| Crystal | Space group | System | Theory | Result |
|---|---|---|---|---|
| Ta3NbCo8 | P-4m2 | - | r2SCAN+rVV10 | mean density of states in a window of roughly ±0.4 eV centred on E_F 0.999 states/eV per atom; degree of spin polarisation around E_F 3.54 %; largest local magnetic moment (spin contribution) 1.516 μ_B |
| BaSrAg2Au2Sn2Se8 | P2 | - | r²SCAN | CBM effective mass 0.34 m_e |
| lithium fluorosulfate | C2/m | - | HISS | calculated width of the largest electronic gap close to E_F 9.329 eV; calculated energy of the lowest unoccupied state relative to the highest occupied state 9.329 eV |
| La5GeSe4 | I4/m | V_{La}^{0} (next to 1 Ge and 5 Se), supercell of 30 atoms | r²SCAN | mean density of states in a window of roughly ±0.4 eV centred on E_F 0.406 states/eV per atom |